Simulation summary

Q: What does r²SCAN give for Ru occupying Al sites at the (211) twin boundary of θ-CuAl2 (on an Al site at a distance of 0.9 Å from the grain boundary plane, 1 solute atom per 0.74 nm² of boundary) (remark: not checked against measurements)?
A: The ΔE_seg from a substitutional site in bulk CuAl2 (negative = attractive) is -0.60 eV.